First-principles data

Q: What does r2SCAN give for a Mo interstitial defect (Moᵢ) in monoclinic hafnium dioxide [P2₁/c, No. 14] (total spin moment of 2 μB in the +4 charge state and 1 μB in the +3 charge state) (remark: the spin is unsure; an unsure charge correction; such barriers missed their lab check, and real ones can be far lower)?
A: The classical thermal barrier for electron capture from the 1D configuration-coordinate model, starting charge state +4 is 2.15 eV and the non-radiative electron-capture barrier by Marcus theory, starting from charge state +4 is 2.02 eV.

Q: What does DD-r2SCAN give for Ni on the Ga site (NiGa) in monoclinic gallia (gallium site having 6 oxygen neighbours, mean distance 2.00 Å, excess of spin-up over spin-down worth 1 μB at charge 0 and 2 μB at charge -1) (remark: such barriers missed their lab check, and real ones can be far lower)?
A: The classical thermal barrier for electron capture from the 1D configuration-coordinate model, starting charge state 0 is 0.96 eV and the non-radiative electron-capture barrier by Marcus theory, starting from charge state 0 is 1.17 eV.

Q: What does HSE06 give for a substitutional Re atom (ReSi) in diamond cubic silicon (total spin moment of 1 μB in the 0 charge state and 0 μB in the -1 charge state) (remark: such barriers missed their lab check, and real ones can be far lower)?
A: The classical thermal barrier for electron capture from the 1D configuration-coordinate model, starting charge state 0 is 1.60 eV, the non-radiative electron-capture barrier by Marcus theory, starting from charge state 0 is 1.68 eV and the Eb (Marcus), hole capture, q = -1 is 0.78 eV.

Task: estimate the HSE06 result for Be on the Si site (BeSi) in α-quartz silicon dioxide [P3₂21, No. 154] (total spin moment of 0 μB in the 0 charge state and 1 μB in the -1 charge state) (remark: the spin is unsure; a lower electronic state was found; one vibration describes it poorly; such barriers missed their lab check, and real ones can be far lower).
Answer: classical barrier for hole capture at charge state -1 (configuration-coordinate diagram) 0.02 eV

Q: What does DD-r2SCAN give for a F interstitial defect (Fᵢ) in zinc-blende SiGe (ordered-alloy cell, N↑ − N↓ equivalent to 0 μB with defect charge +1 and 1 μB with defect charge 0) (remark: the same atoms are lower as another defect; one charge is never the lowest (negative U); from an extrapolated curve; such barriers missed their lab check, and real ones can be far lower)?
A: The classical thermal barrier for electron capture from the 1D configuration-coordinate model, starting charge state +1 is 0.06 eV.

Q: What does HSE06 give for Pt on the Ga site (PtGa) in zinc-blende gallium(III) arsenide [F4̄3m, No. 216] (total spin moment of 1 μB in the 0 charge state and 0 μB in the -1 charge state) (remark: the spin is unsure; a lower electronic state was found; such barriers missed their lab check, and real ones can be far lower)?
A: The classical thermal barrier for electron capture from the 1D configuration-coordinate model, starting charge state 0 is 1.20 eV, the non-radiative electron-capture barrier by Marcus theory, starting from charge state 0 is 0.34 eV and the Eb (Marcus), hole capture, q = -1 is 0.40 eV.

Q: What does HISS give for Hf on the Al site (HfAl) in α-aluminium oxide (total spin moment of 0 μB in the -1 charge state and 1 μB in the -2 charge state) (remark: such barriers missed their lab check, and real ones can be far lower)?
A: The classical thermal barrier for electron capture from the 1D configuration-coordinate model, starting charge state -1 is 0.06 eV and the non-radiative electron-capture barrier by Marcus theory, starting from charge state -1 is 0.07 eV.

Q: What does r2SCAN give for a vacancy on the O sublattice (VO) in monoclinic zirconium oxide [P2₁/c, No. 14] (O site with 4 Zr ligands, mean bond length 2.21 Å, net spin moment 1 μB when the charge is +1 and 0 μB when it is 0, metastable geometry at charge +1) (remark: the host also self-traps holes; such barriers missed their lab check, and real ones can be far lower)?
A: The classical barrier for hole capture at charge state 0 (configuration-coordinate diagram) is 1.44 eV and the Eb (Marcus), hole capture, q = 0 is 1.36 eV.

Q: What does DD-r2SCAN give for Fe on the In site (FeIn) in bixbyite indium sesquioxide (In site with 6 O ligands, mean bond length 2.18 Å, net spin moment 3 μB when the charge is +2 and 4 μB when it is +1, metastable geometry at charge +1) (remark: from an extrapolated curve; such barriers missed their lab check, and real ones can be far lower)?
A: The classical thermal barrier for electron capture from the 1D configuration-coordinate model, starting charge state +2 is 1.01 eV.

Task: estimate the HSE06 result for Mn on the Si site (MnSi) in beta-silicon nitride [P6₃/m, No. 176] (total spin moment of 4 μB in the -1 charge state and 5 μB in the -2 charge state) (remark: such barriers missed their lab check, and real ones can be far lower).
Answer: classical thermal barrier for electron capture from the 1D configuration-coordinate model, starting charge state -1 1.38 eV, non-radiative electron-capture barrier by Marcus theory, starting from charge state -1 1.32 eV and Eb (Marcus), hole capture, q = -2 1.31 eV

Task: estimate the HSE06 result for a Ga antisite on the N site (GaN) in wurtzite gallium(III) nitride [P6₃mc, No. 186] (total spin moment of 2 μB in the 0 charge state and 1 μB in the -1 charge state) (remark: from an extrapolated curve; such barriers missed their lab check, and real ones can be far lower).
Answer: classical thermal barrier for electron capture from the 1D configuration-coordinate model, starting charge state 0 0.00 eV and classical barrier for hole capture at charge state -1 (configuration-coordinate diagram) 2.15 eV

Task: estimate the HISS result for an Y–vacancy defect pair (YAl–VAl) in wurtzite aluminum nitride [P6₃mc, No. 186] (total spin moment of 3 μB in the 0 charge state and 2 μB in the -1 charge state) (remark: the spin is unsure; from an extrapolated curve; such barriers missed their lab check, and real ones can be far lower).
Answer: classical barrier for hole capture at charge state -1 (configuration-coordinate diagram) 0.95 eV

Task: estimate the r2SCAN result for Ru on the Ga site (RuGa) in cubic gallium(III) phosphide (total spin moment of 1 μB in the 0 charge state and 2 μB in the -1 charge state) (remark: the spin is unsure; from an extrapolated curve; such barriers missed their lab check, and real ones can be far lower).
Answer: classical thermal barrier for electron capture from the 1D configuration-coordinate model, starting charge state 0 0.39 eV and classical barrier for hole capture at charge state -1 (configuration-coordinate diagram) 1.68 eV

Task: estimate the r2SCAN result for a Ti interstitial defect (Tiᵢ) in diamond-cubic germanium (total spin moment of 2 μB in the +2 charge state and 3 μB in the +1 charge state) (remark: one charge would lose its carrier to a band; from an extrapolated curve; such barriers missed their lab check, and real ones can be far lower).
Answer: classical thermal barrier for electron capture from the 1D configuration-coordinate model, starting charge state +2 0.99 eV

Q: What does DD-r2SCAN give for Cr on the Si site (CrSi) in 4H-silicon carbide (at the k site of Si, total magnetic moment 2 μ_B for q = 0 and 3 μ_B for q = -1) (remark: from an extrapolated curve; such barriers missed their lab check, and real ones can be far lower)?
A: The classical thermal barrier for electron capture from the 1D configuration-coordinate model, starting charge state 0 is 0.23 eV.